Computed values

* Ca4TiN4 in P-1, #2: r²SCAN electron density of states mass 0.58 m_e, effective density of conduction states at 300 K 1.1e+19 per cm³, distance to the next conduction band 0.32 eV, hole mass 1.9 m_e, hole density of states mass 2.9 m_e, effective density of valence states at 300 K 1.3e+20 per cm³